Simulation summary

[ωB97M-V with measured sublimation enthalpies and rev-vdW-DF2's formation energy of the solid] the reaction Ti(CH3CH(CH3)O)4(g) + 3 Al(C2H5)3(g) → Al3Ti(s) + 4 CH3C(CH3)O(g) + 9 C2H4(g) + 13/2 H2(g) (remark: this method missed its lab check): ΔH_rxn(298 K) = 12.05 eV